crystal  case  functional  total net spin on hafnium atoms [electrons]  total net spin on oxygen atoms [electrons]  total net spin on tin atoms [electrons]  total net spin on titanium atoms [electrons]
monoclinic hafnium oxide  Sn–Ti defect pair (Sn(Hf)–Ti(Hf)), charge +1, spin 1/2, about C1 symmetry  r2SCAN on HSE06 geometries  -0.03  1.07  -0.01  -0.04